DFT (r2SCAN) predicts that Hf2CuGa3 [Cm] has an electrons per atom (filled shells, Hf 5d) of 3.1, a band centre from the Fermi level (filled shells, Hf 5d) of -2.28 eV, an electrons per atom (filled shells, Cu 3d) of 9.6, a band centre from the Fermi level (filled shells, Cu 3d) of -3.70 eV, an electrons per atom (filled shells, Ga 4s) of 1.0 and a band centre from the Fermi level (filled shells, Ga 4s) of -7.39 eV.
DFT (r2SCAN) predicts that Ti₂NiTe₄ [C2/m, no. 12] has an elastic constant (C44) of 48.3 GPa, an elastic constant (C55) of 36.4 GPa, an elastic constant (C66) of 30.4 GPa, an elastic constant (C15) of -12.1 GPa, an elastic constant (C25) of 9.1 GPa and an elastic constant (C35) of 8.1 GPa.
DFT (r2SCAN) gives In₃AgPd₂La₃ [P6̄2m, no. 189] an electrons per atom (filled shells, Ag 4d) of 9.7, a band centre from the Fermi level (filled shells, Ag 4d) of -5.31 eV, an electrons per atom (filled shells, In 5s) of 1.2, a band centre from the Fermi level (filled shells, In 5s) of -5.43 eV, an electrons per atom (filled shells, In 5p) of 2.1 and a band centre from the Fermi level (filled shells, In 5p) of -1.93 eV.
DFT (r2SCAN) predicts that Mg₄ScCa [C2/m, no. 12] has a permittivity at 633 nm (ε1) of -9.0 and a permittivity at 633 nm (ε2) of 20.
DFT (r2SCAN) gives In₃PtSc₃Ge₂ [P6̄2m, no. 189] an interband ε2 (3 eV) of 20 and an interband ε2 (5 eV) of 9.2.
r²SCAN+rVV10 gives ordered Ba₀.₅Sr₀.₅S [R3̄m, no. 166] an electrons per atom (filled shells, Ba 5p) of 6.0, a band centre from the valence band top (filled shells, Ba 5p) of -11.56 eV, an electrons per atom (filled shells, S 3p) of 5.5 and a band centre from the valence band top (filled shells, S 3p) of -0.92 eV.
DFT (r2SCAN) predicts that Au₃GeBi [Imma, no. 74] has a reflectance (450 nm) of 60 %, a reflectance (550 nm) of 63 %, a reflectance (633 nm) of 63 % and a reflectance (650 nm) of 64 %.
DFT (r2SCAN) predicts that ordered CoGa₀.₅Al₀.₅ [P4/mmm, no. 123] has a bulk modulus of 184 GPa.